DFT results

ion-pair production in the gas phase (e + HfOBr → HfBr⁺ + O⁻ + e)
functional: B2GP-PLYP-D3(BJ)//ωB97X-D3(BJ)
remark: not checked against measurements
thermochemical onset at 0 K: 13.24 eV

amorphous multicomponent oxide with In, Ga and Zn cations in a mole ratio of 1:3:2, O atom (neighbours Ga at 1.85 Å (which has 3 O), Ga at 1.87 Å (4 O), In at 2.13 Å (5 O); 3.13 Å from the defect) at an O vacancy holding one H (charge 0; as H on metal; the missing O was bonded to 2 Ga and 1 Zn; nearest metals Ga at 1.7 Å, Ga at 1.8 Å, Zn at 2.0 Å, Ga at 3.5 Å and Zn at 3.6 Å)
functional: HSE06 on r2SCAN geometries
remark: not checked against measurements; a learned potential made the glass; this form is never the stable one in HSE06
isotropic component of the ¹⁷O hyperfine tensor: -55.9 MHz
principal value of A(¹⁷O) with the smallest magnitude: -44.4 MHz
¹⁷O hyperfine tensor eigenvalue of second-largest magnitude: -45.1 MHz
principal value of A(¹⁷O) with the largest magnitude: -78.2 MHz

ion-pair production in the gas phase (e + Co(CO)(NO)(OH2) → Co(CO)(OH2)⁺ + NO⁻ + e)
functional: B2GP-PLYP-D3(BJ)//ωB97X-D3(BJ)
remark: not checked against measurements
thermochemical onset at 0 K: 7.07 eV

bilayer of a-SiO2 on top of a-InGaZnO4, Ga atom (bonded to 3 O at 1.79 to 1.85 Å and 1 F at 1.90 Å; bonded to the added F; 2.7 Å into the amorphous InGaZnO4 from the interface) at an O vacancy with added F (charge +1; 1.3 Å into the amorphous InGaZnO4 from the interface) in a stack
functional: HSE
remark: one small model of the interface; includes a wider rearrangement of the stack
ground-state IAO charge of Ga: 1.15 e

free-standing (001) slab of polar orthorhombic (Pca21) HfO2 with 6 cation layers, polar c axis, NH2⁻ groups added to the positive face and H⁺ ions to the negative face, 1 of each per 26 Å² surface cell
functional: r2SCAN+rVV10
remark: not checked against measurements
surface stress f along the 5.01 Å cell axis (f > 0 for tension): 1.68 N/m
transverse surface stress (90° to the 5.01 Å cell axis, tensile > 0): -0.92 N/m
magnitude of the shear component of the surface stress along the 5.01 Å axis: 2.54 N/m

monoclinic ZrO2 [P21/c, monoclinic], diffusion of interstitial K, path: the lowest for long-range travel along one line, charge +1
functional: GGA-PBEsol
remark: not checked against measurements
migration energy: 1.99 eV

Si–N scission reaction between F⁻ and a water-solvated silicon nitride cluster (Si(NH2)2F-NHSiH3), 4 additional explicit water molecules, 1 M etchant, associative pathway, not the lowest path found
functional: ωB97M-V/C-PCM//B3LYP-D4
remark: this method missed its lab check; ωB97M-V's Si-N barriers are far below those from measured etch rates
Gibbs energy of activation at 25 °C taken as the largest increase from the reactants or any preceding minimum: 72.6 kJ/mol

amorphous multicomponent oxide with In, Ga and Zn cations in a mole ratio of 1:1:4, O atom (bonded to 1 In and 3 Zn; 3.32 Å from the defect) at an O vacancy (charge +2; the missing O was bonded to 1 In, 1 Ga and 1 Zn; nearest metals In at 2.3 Å, Zn at 2.5 Å, Ga at 2.7 Å, In at 3.4 Å and In at 3.5 Å)
functional: LAK on r2SCAN geometries
remark: such values missed their lab check; a learned potential made the glass; the sign means little, as η is near 1
oxygen-17 quadrupolar coupling C_Q: -1.79 MHz

cubic ordered Mg0.5Zn0.5Ag [Fm-3m, cubic], relaxed using the r2SCAN functional
functional: r2SCAN + spin-orbit coupling + Boltzmann transport with a constant mean free path
remark: not checked against measurements
transverse ordinary magnetoresistance Δρ/ρ_0 (three-axis mean, B × mean free path = 100 T·nm): 0.68 %
transverse ordinary magnetoresistance Δρ/ρ_0 (three-axis mean, B × mean free path = 1000 T·nm): 21 %
longitudinal orbital MR ratio [ρ(B) − ρ(0)]/ρ(0) at Bℓ = 100 T nm, three-axis mean: 0.27 %
longitudinal orbital MR ratio [ρ(B) − ρ(0)]/ρ(0) at Bℓ = 1000 T nm, three-axis mean: 9.8 %

amorphous indium-zinc oxide (1:1 In:Zn), Zn atom (bonded to 4 O at 1.98 to 2.00 Å), non-defective cell, melt-quench realization 4
functional: r2SCAN with semicore states
remark: such values missed their lab check; a learned potential made the glass
⁶⁷Zn quadrupolar coupling constant C_Q: -11.0 MHz

gaseous RhH2F, name: fluorodihydridorhodium
functional: ωB97M-V without VV10//ωB97X-D3(BJ)
remark: a species has a lower, rearranged form
μ_tot: 3.84 D

low-density a-InGaZnO4 (ρ = 5.53 g/cm³), O atom (of a hydroxyl; neighbours Ga at 1.90 Å (which has 4 O), Ga at 1.97 Å (6 O); H at 1.021 Å; 1.02 Å from the defect) at interstitial H (charge -1; as a hydroxyl; nearest metals Ga at 2.4 Å, Ga at 2.5 Å, Zn at 2.5 Å, Zn at 2.7 Å and In at 2.9 Å)
functional: r2SCAN ΔSCF
remark: a learned potential made the glass; metals trap two of the electrons, and in HSE06 such forms are almost never as stable as charge +1; includes a lasting rearrangement of the glass; without the cell's charged background, about 0.2 eV higher per unit of positive charge
oxygen 1s core-level binding energy minus its mean value in the film without defects: 0.95 eV

sphalerite-structure GaN:Nd (33.3 at.% of cations), no applied stress, one SQS realization with cell contents Ga32Nd16N48
functional: HSE06 on r2SCAN+rVV10 geometries
remark: not checked against measurements; 4f levels left out
valence-band maximum relative to that of the wurtzite phase, aligned at the anions: -0.07 eV
E_CBM − E_CBM(wurtzite), aligned at the anions: 0.06 eV

Ga- and F-doped o-Hf0.5Zr0.5O2 (Pca2₁), Ga on 6.25% of cation sites and F on 3.12% of anion sites, at zero stress, one Hf15Zr15Ga2O62F2 SQS realization, spatially uniform switching, roles of polar and spacer layers exchanged
functional: GGA-PBEsol
remark: not checked against measurements; another path to the same state is lower
ΔE_sw (switching barrier): 86.5 meV per formula unit

amorphous multicomponent oxide with In, Ga and Zn cations in a mole ratio of 1:3:6, Zn atom (bonded to 4 O; 3.58 Å from the defect) at interstitial H (charge -1; as H on metal; nearest metals Zn at 1.6 Å, Ga at 2.4 Å, Zn at 2.8 Å, Zn at 2.9 Å and Zn at 3.0 Å)
functional: r²SCAN
remark: such values missed their lab check; a learned potential made the glass; usually not the lowest form at this charge
⁶⁷Zn quadrupolar coupling constant C_Q: 32.5 MHz
η (EFG): 0.15

amorphous Al2O3 with 7.2 OH per nm², C atom (bonded to 3 H and O; one of 4 alike) of intact adsorbed Ti(OMe)4, coverage 0.90 per nm²
functional: PBEsol ΔSCF on r2SCAN+rVV10 geometries
remark: not checked against measurements; one small patch, and a learned potential made the glass; the surface is metastable, as it has a lower form
core-level C 1s binding-energy shift (relative to C bonded to 3 H and O in gaseous Ti(OMe)4): -0.12 eV

gas-phase dissociation InMe(SH) → InMe + SH
functional: r2SCAN-D4//ωB97X-D3(BJ)
remark: not checked against measurements
BDE at 0 K: 1.99 eV

otherwise clean Si(001)-2×1 with in-plane strain ε∥ = −3.0%, reaction SiH2* → SiH* + H* (decomposition of an adsorbed fragment; the group's H moves to a surface Si atom that is bonded to its site) bridging neighbouring atoms of two dimers in one row (Si and Si), surface cell area 2.22 nm²
functional: transition-state theory on RPBE//r2SCAN+rVV10
remark: r2SCAN+rVV10 missed its lab check on barriers; a spin crossing wasn't calculated; a state with two lone dangling bonds may have a lower, spin-polarized form
log10(k/s⁻¹) at 400 °C: 7.5
log10(k/s⁻¹) at 600 °C: 8.8
log10(k/s⁻¹) at 800 °C: 9.6
log10(k/s⁻¹) at 1000 °C: 10.1

a single Cu adatom on Mo(110) with Ir in a quarter of its top layer
functional: transition-state theory on PBEsol with r2SCAN+rVV10's prefactor
remark: not checked against measurements; the added element's arrangement is assumed
rate constant k_hop(25 °C) per path, easiest direction: 67000 s⁻¹
rate constant k_hop(100 °C) per path, easiest direction: 2.2e+06 s⁻¹
rate constant k_hop(250 °C) per path, easiest direction: 1.2e+08 s⁻¹
rate constant k_hop(400 °C) per path, easiest direction: 1e+09 s⁻¹

gas-phase reaction AlCl2(NEt2) → AlCl2(NHEt) + C2H4
functional: r2SCAN-D4//PBE0-D3(BJ)
remark: not checked against measurements
reaction enthalpy ΔH_r at T = 298 K: 75.9 kJ/mol

amorphous Si4O5N2, one Cl2 molecule, at one cell's bottleneck, in a ring of 8 Si, 3 N and 5 O atoms, centred 2.13 Å from the nearest atom of the undisturbed glass, closest contact Cl to O 2.57 Å, at the transition state
functional: r2SCAN+rVV10
remark: a learned potential made the glass; for the intact gas, which may also react with the glass
total Bader charge of the molecule: -0.03 e
internuclear distance of the molecule's bond: 1.952 angstrom
max. glass-atom displacement: 0.81 angstrom
distortion energy of the glass matrix: 2.09 eV

gas-phase ion-pair formation e⁻ + GeMe3(NEt2) → GeMe2(NEt2)⁺ + CH3⁻ + e⁻
functional: ωB97M-V//ωB97X-D3(BJ)
remark: not checked against measurements
thermochemical onset at 0 K: 8.80 eV

•Si≡Si3 defect near the SiO2/Si(001) interface in model 3, 0.9 Å from interface 2 on the Si side
functional: r²SCAN
remark: one site in one model; one charge is only metastable; the same calculation in HSE06 failed its lab check
E_t − E_v (+1/0), Si: -0.30 eV

model native oxide of W: a-WO3, 4.1 OH nm⁻², reaction C3H9OSi* + H2 → C3H10OSi + H* at a full inhibitor layer of (dimethylamino)trimethylsilane (bound by SiMe3(NMe2) + H* → SiC3H9* + C2H7N; 2.7 per nm²), lateral cell area 1.46 nm², under 10 Pa of gas
functional: transition-state theory on ωB97M-V//r2SCAN+rVV10
remark: r2SCAN+rVV10 missed its lab check on layers' densities and losses; one patch of a glass that a learned potential made; with estimated vibrations
log10[k(250 °C)/s⁻¹] for the adsorbed precursor state reacting: -13.7